bare NiSi(010), in the setting Pnma, whose b is the shortest axis, C atom (bonded to 3 H and C; one of 6 alike) of intact adsorbed W(NtBu)2(NMe2)2, coverage 0.44 per nm² by RPBE ΔSCF on r2SCAN+rVV10 geometries (remark: its lab check passed, but had no case like this; the thin slab distorts; the surface is metastable, as it has a lower form; partly dissociated, with a bond stretched by over 18%; a charge-transfer final state, so the main line may lie higher) => C 1s binding energy (referenced to the Fermi level, calibrated to one measured line) 285.19 eV